## SnAgLi2 (space group #216), (110) slab, t_film = 9.3 Å
DFT (PBE) results
γ_surf: 0.7 J m-2

## Sn2ZnCdO6 (space group #146)
MACE-MPA-0 (machine-learned potential) results
atomic volume: 13 Å³ per atom

## TiSi2O6 (space group C222), neutral O vacancy (next to 2 Si), 36-atom cell, from the pure elements
DFT (PBEsol) results
remark: doubtful
formation energy: 5.6 eV

## BiNbLi2O6 (space group #148), (11-20) slab, t_film = 7.8 Å
DFT (PBEsol) results
computed smallest direct gap: 1.114 eV

## PtPdSi2 (space group Pmn21), (010) surface, 16.6 Å film
vdW-DF results
D(E) averaged from about 0.2 eV below to about 0.2 eV above E_F: 0.408 states/eV per atom

## Cu5Ni (space group #12), (100) slab, t_film = 12.2 Å
r2SCAN meta-GGA results
D(E) averaged from about 0.2 eV below to about 0.2 eV above E_F: 0.456 states/eV per atom

## CrMoW2N4 (space group #8), neutral missing W atom (V_W) (site 2 of 2), 24-atom simulation cell, with respect to the elemental phases
DFT (PBE) results
remark: doubtful: it includes the strain energy of another functional's geometry
formation energy: -1.2 eV

## SrAg4SbBi (space group #160), Ag-site Mg (Mg_Ag) (next to 9 Ag, 1 Bi, 3 Sb and 1 Sr), sublattice concentration 1/16
PET-MAD-S 1.6 (machine-learned potential) results
substitutional energy: -0.8 eV